CsRbAu2Te2Se4 [C2] / r2SCAN / hole effective mass (harmonic mean over directions) 0.844 m_0 / highest Γ-point phonon frequency of the simulation cell 231.4 cm-1 / energy of mixing ΔE_mix (reference states: CsAuTeSe2 and RbAuTeSe2, both in space group C2/c) 3.116 meV/atom
Sn3NO4F3 [R3] / r2SCAN (remark: doubtful) / hole effective mass (harmonic mean over directions) 3.538 m_0
Zn3Se2Te [C222] / r2SCAN / hole effective mass (harmonic mean over directions) 0.274 m_0
Ag2LiRhH6 [P-3m1] / optB88-vdW / hole effective mass (harmonic mean over directions) 0.574 m_0 / G_H 7.12 GPa / Young's modulus (Voigt–Reuss–Hill average) 20.04 GPa / elastic constant C11 66.88 GPa / elastic constant C12 56.41 GPa / elastic constant C13 9.33 GPa
In2Ga2Se3S [Pm] / r2SCAN+SOC / hole effective mass (harmonic mean over directions) 0.645 m_0 / energy of mixing ΔE_mix (reference states: InGaS2 and InGaSe2, both in space group P21/m) -0.485 meV/atom
RbYLuF7 [Amm2] / r2SCAN+D3(BJ) (remark: doubtful) / hole effective mass (harmonic mean over directions) 6.907 m_0
ScAgZrS4 [Imma] / TASK / hole effective mass (harmonic mean over directions) 0.445 m_0
CsNaCdS2 [P3m1] / PBEsol (remark: doubtful) / hole effective mass (harmonic mean over directions) 0.845 m_0
Ag2YInI6 [R3] / HSE06 / hole effective mass (harmonic mean over directions) 1.397 m_0
ordered KI0.5Br1.5 [C2/m] / r2SCAN (remark: doubtful) / hole effective mass (harmonic mean over directions) 3.073 m_0
SrCoO6I [P312] / PBEsol (remark: doubtful) / hole effective mass (harmonic mean over directions) 4.670 m_0
CaAl2B2O7 [R32] / PBEsol (remark: doubtful) / hole effective mass (harmonic mean over directions) 4.404 m_0